crystal  symmetry  system  theory  remark  result
CaSnZn  -  thin film exposing the (001) face, approximately 8 Å thick, indexed in the ordered unit cell, with Cd on the outermost Ca sites  HSE06  -  computed energy band gap 0.00 eV
ordered Hf<sub>0.5</sub>Zr<sub>0.5</sub>Ir<sub>2</sub>Zn  No. 123  tantalum incorporated on the zirconium sublattice, substitution level 1/4  SOGGA  doubtful: it includes the strain energy of another functional's geometry  energy of substitution 0.68 eV
pyrite-type GeN<sub>2</sub>  -  (001) slab, 7.0 Å slab  rev-vdW-DF2  -  ionization potential 5.33 eV
SrAu2ZnGa  F222  -  PBEsol  -  average DOS within approximately ±0.4 eV of the Fermi level 0.449 states/eV per atom
Br<sub>4</sub>Cs<sub>2</sub>Mg  No. 139  -  MACE-MPA-0+D3(BJ) (machine-learned potential)  -  shear modulus (VRH average) 8.23 GPa; E<sub>Hill</sub> 21.43 GPa; C11 33.84 GPa; C12 9.35 GPa; C13 10.34 GPa; C33 34.96 GPa
Co<sub>2</sub>MnSn  No. 225  copper incorporated on the cobalt sublattice, substitution level 1/16  PBEsol  -  average DOS within approximately ±0.4 eV of the Fermi level 0.494 states/eV per atom; spin polarisation of the electronic states near the Fermi level 29.10 %; largest local magnetic moment (spin contribution) 3.188 μB
Al<sub>2</sub>BGa<sub>2</sub>P<sub>5</sub>  No. 8  -  SCAN  -  strong optical absorption onset E<sub>onset</sub> at 10 μm⁻¹ 3.422 eV; 589 nm reflectivity 28.59 %; n at 589 nm 3.297; absorption index k at 589 nm 0.038; n at 193 nm 1.701; absorption index k at 193 nm 3.043
Ge<sub>6</sub>Ir<sub>4</sub>La  No. 121  (001) slab, 13.4 Å slab  LDA  -  computed energy band gap 0.00 eV
CsClF6  R-3  neutral H interstitial, 24-atom cell, from the pure elements  PBEsol+D3  doubtful: it includes the strain energy of another functional's geometry  energy of formation -1.78 eV
La3Pt2Zn4  C2/m  neutral La interstitial, 27-atom cell, from the pure elements  r2SCAN  -  energy of formation 1.73 eV
CdPb<sub>2</sub>S<sub>3</sub>  No. 44  phosphorus incorporated on the sulfur sublattice (4-fold site), substitution level 1/15  HSE06  -  computed maximum gap around the Fermi energy 0.962 eV; computed gap between the highest occupied and lowest unoccupied levels 0.000 eV
O<sub>2</sub>PdRh delafossite  -  neutral rhodium antisite on the palladium site, 28 atoms/cell  HSE06  -  average DOS within approximately ±0.4 eV of the Fermi level 0.091 states/eV per atom
AlAuSr<sub>2</sub>  No. 160  (11-20) slab, 6.7 Å slab  PET-MAD-S 1.6 (machine-learned potential)  -  surface energy per unit area 0.69 J/m^2
TiNbGaAl  Pmmm  Zr substituting for Ti, 1 in 8  r2SCAN  -  cell length a 3.932 angstrom; cell parameter along the b axis 4.032 angstrom; length of lattice vector c 4.090 angstrom; average bond length at the dopant site (12 nearest neighbors) 2.889 angstrom; relative change in volume per atom 1.303 %
CaCl<sub>2</sub>Cs<sub>2</sub>I<sub>2</sub>  No. 139  -  DD-r2SCANH  -  computed maximum gap around the Fermi energy 7.016 eV; computed gap between the highest occupied and lowest unoccupied levels 7.016 eV
B<sub>4</sub>GaP<sub>5</sub>  No. 160  neutral hydrogen interstitial, 30 atoms/cell  HSE06  -  average DOS within approximately ±0.4 eV of the Fermi level 0.069 states/eV per atom
C<sub>3</sub>Ge<sub>6</sub>Si<sub>5</sub>  No. 8  neutral carbon antisite on the germanium site (site 3 of 6), 28-atom supercell, referenced to the pure elements  r2SCAN  -  energy of formation 1.52 eV
VCr5  Cmmm  (100) surface, 12.0 Å film  PBEsol  -  WF 4.88 eV
Sc<sub>2</sub>SnZn<sub>2</sub>  -  thin film exposing the (100) face, approximately 10 Å thick, indexed in the ordered unit cell, with Y on the outermost Sc sites  PBEsol  -  mean nearest-neighbour distance 2.680 angstrom; thickness d from the bottommost to the topmost atom 9.127 angstrom; distance from a substituent to the closest unsubstituted atom of the slab 2.936 angstrom
Hf<sub>5</sub>Te<sub>4</sub>  No. 87  -  r2SCAN+D3(BJ)-ATM  -  average DOS within approximately ±0.4 eV of the Fermi level 0.542 states/eV per atom
AgAlAu<sub>2</sub>Te<sub>4</sub>  No. 121  neutral gold antisite on the tellurium site, 32 atoms/cell  PBEsol  -  average DOS within approximately ±0.4 eV of the Fermi level 0.504 states/eV per atom
BaPtSr  No. 216  (110) slab, 21.0 Å slab  HLE17  -  WF 2.54 eV
Cl<sub>6</sub>Cu<sub>2</sub>Sn  No. 146  lead incorporated on the copper sublattice (site 2 of 2), substitution level 1/8  rVV10  doubtful: the moment doesn't fit the electron count, so bands are partly filled on this k-mesh  total spin magnetic moment of the cell 0.748 μB; largest local magnetic moment (spin contribution) 0.106 μB
Hg2Zn3S5  Imm2  (010) surface, 9.9 Å film  HSE06  -  E<sub>vac</sub> − E<sub>CBM</sub> 3.92 eV